Calculated properties

| Formula | Symmetry | Case | Functional | Ionization energy I from DFT-HSE06 [eV] | Depth of the HSE06 conduction band minimum below the vacuum level [eV] |
|---|---|---|---|---|---|
| monoclinic CsLuO₂ | P2₁/m, no. 11 | (001)-oriented surface | HSE06, with the vacuum from r2SCAN | 2.24 | -0.45 |
| trigonal Th₃O₄NF | P3m1, no. 156 | (112̄0)-oriented surface | HSE06, with the vacuum from r2SCAN | 4.42 | -0.02 |